Computed values

* LaYSc2O6 (Pmc21): HSE06 calculated band gap 6.05 eV
* rhombohedral perovskite CsGeBr₃: r2SCAN+rVV10 compression modulus 14 GPa
* WB₄ (Immm): r2SCAN magnetic moment per atom 0.00 μB per atom
* Cs₂Cu₂TiTe₄ (C222): r2SCAN compression modulus 25 GPa
* RbBaNiIrO₆ (R3̄m): r2SCAN+U shear elastic modulus 42 GPa, Young's modulus 110 GPa
* GaHfF₇ (Pmna): r2SCAN+rVV10 ΔH_f -3.56 eV per atom
* Li₃In₂Se₄F (R3̄m): r2SCAN calculated minimum vertical gap between the valence and conduction bands 1.84 eV
* SrCaSc2O5 (P212121): r2SCAN ΔH_f -3.48 eV per atom
* TiVSiO₅ (C2/c): r2SCAN+U (remark: not an altermagnet) current spin polarization along the optimal direction 0.00 %, largest altermagnetic band splitting 0.00 eV, average altermagnetic spin splitting 0.000 eV
* Ni2TeS2 (P4/mmm): r2SCAN+rVV10 (remark: the magnetic order is undecided) maximum atomic magnetic moment μ_max 0.15 μ_B, saturation magnetic polarisation J_s 0.05 T, Fermi-level spin polarization magnitude 8 %, energy of the lowest non-ferromagnetic order relative to the ferromagnetic state 1 meV per magnetic atom
* Ga3WN5 (P21): r2SCAN mass density 6.55 g/cc, E_compound − E_competing phases 157 meV/atom, E_coh per atom 4.93 eV per atom
* CaNb₄O₆ (P4/mmm): r2SCAN mass density 6.07 g/cc, E_compound − E_competing phases 94 meV/atom, E_coh per atom 6.65 eV per atom, D(E_F) 0.20 per eV per atom
* PbSnSe₃ (P2₁/m): r2SCAN+rVV10 shear elastic modulus 9 GPa, Young's modulus 23 GPa
* GeS3 (C2): r2SCAN+rVV10 ΔH_f -0.28 eV per atom
* Sc₅Zr₂S₈ (110) surface (I4/mmm): r2SCAN+rVV10 specific surface energy 0.83 J/m2
* UPt₃ (Pm3̄m): r2SCAN shear elastic modulus 60 GPa, Young's modulus 164 GPa